At the ωB97M-V/SMD//B3LYP-D4 level, the second transition state in the aqueous cleavage of the W-O bond of WO2(OH)-OWO2OH (a cluster model of WO3) by NH3 (3 further explicit waters, etchant at 1 mol/L, a path on which the metal first binds the new group; at this point: W-O breaks) shows a W-O Wiberg bond order (bond to the leaving group) of 0.06 and an IAO charge on the leaving O of -0.72 e.